DFT results

PET-OMAD-S (machine-learned potential) run on trigonal ordered Ga0.5Al0.5N in #156, P3m1 site ordering, fraction of unlike pairs = 50% finished: energy per atom referenced to the P3m1-ordered phase with 33% unlike pairs = -0.055 meV per atom
PBEsol run on trigonal Zn3S2Se in #156, P3m1 site ordering, fraction of unlike pairs = 17% finished: energy per atom referenced to the P3m1-ordered phase with 33% unlike pairs = -0.149 meV per atom
r²SCAN run on trigonal NaBiTeSe in #156, P3m1 site ordering, fraction of unlike pairs = 50% (remark: doubtful: it includes the strain energy of another functional's geometry) finished: energy per atom referenced to the P3m1-ordered phase with 33% unlike pairs = 19.51 meV per atom
r2SCAN+rVV10 run on trigonal Ga2AlN3 in #156, P3m1 site ordering, fraction of unlike pairs = 17% (remark: doubtful: it includes the strain energy of another functional's geometry) finished: energy per atom referenced to the P3m1-ordered phase with 33% unlike pairs = -0.683 meV per atom
PBEsol run on MgZnO2 in P3m1, P3m1 order with 50% unlike pairs finished: energy per atom referenced to the P3m1-ordered phase with 33% unlike pairs = -2.612 meV per atom
MACE-MPA-0 (machine-learned potential) run on trigonal Mg2ZnO3 in #156, P3m1 site ordering, fraction of unlike pairs = 17% finished: energy per atom referenced to the P3m1-ordered phase with 33% unlike pairs = 2.593 meV per atom
r²SCAN run on trigonal GaAlInP3 in #156, P3m1 site ordering, fraction of unlike pairs = 50% finished: energy per atom referenced to the P3m1-ordered phase with 33% unlike pairs = -8.692 meV per atom
HSE06 run on trigonal ordered Cd0.5Hg0.5S in #156, P3m1 site ordering, fraction of unlike pairs = 50% (remark: doubtful: it includes the strain energy of another functional's geometry) finished: energy per atom referenced to the P3m1-ordered phase with 33% unlike pairs = 0.345 meV per atom
vdW-DF-cx run on trigonal YLuO3 in #156, P3m1 site ordering, fraction of unlike pairs = 17% (remark: doubtful: it includes the strain energy of another functional's geometry) finished: energy per atom referenced to the P3m1-ordered phase with 33% unlike pairs = 0.338 meV per atom
PBEsol run on CuPt-ordered GaP0.5As0.5 finished: energy per atom referenced to the P3m1-ordered phase with 33% unlike pairs = 0.067 meV per atom
MACE-MPA-0 (machine-learned potential) run on trigonal CoZnO2 in #156, P3m1 site ordering, fraction of unlike pairs = 50% finished: energy per atom referenced to the P3m1-ordered phase with 33% unlike pairs = 3.831 meV per atom
r²SCAN run on trigonal Cd2ZnTe3 in #156, P3m1 site ordering, fraction of unlike pairs = 17% (remark: doubtful: it includes the strain energy of another functional's geometry) finished: energy per atom referenced to the P3m1-ordered phase with 33% unlike pairs = 0.032 meV per atom
SevenNet-l3i5 (machine-learned potential) run on trigonal MgZn2O3 in #156, P3m1 site ordering, fraction of unlike pairs = 17% finished: energy per atom referenced to the P3m1-ordered phase with 33% unlike pairs = 2.505 meV per atom
WC run on hexagonal Cd3Se2Te in #186 (remark: doubtful: it includes the strain energy of another functional's geometry) finished: energy per atom referenced to the P3m1-ordered phase with 33% unlike pairs = 0.059 meV per atom
PBEsol run on trigonal CdZn2Se3 in #156, P3m1 site ordering, fraction of unlike pairs = 17% (remark: doubtful: it includes the strain energy of another functional's geometry) finished: energy per atom referenced to the P3m1-ordered phase with 33% unlike pairs = -0.558 meV per atom
PBEsol run on trigonal ordered CdS0.5Se0.5 in #156, P3m1 site ordering, fraction of unlike pairs = 17% finished: energy per atom referenced to the P3m1-ordered phase with 33% unlike pairs = -0.318 meV per atom
SevenNet-l3i5 (machine-learned potential) run on MgCd2Se3 in P3m1, P3m1 order with 17% unlike pairs finished: energy per atom referenced to the P3m1-ordered phase with 33% unlike pairs = -1.188 meV per atom
bond-order (force field) run on trigonal Cd3SeTe2 in #156, P3m1 site ordering, fraction of unlike pairs = 17% finished: energy per atom referenced to the P3m1-ordered phase with 33% unlike pairs = 0.827 meV per atom
PBEsol run on GaAlAs2 in P3m1, P3m1 order with 17% unlike pairs finished: energy per atom referenced to the P3m1-ordered phase with 33% unlike pairs = -0.801 meV per atom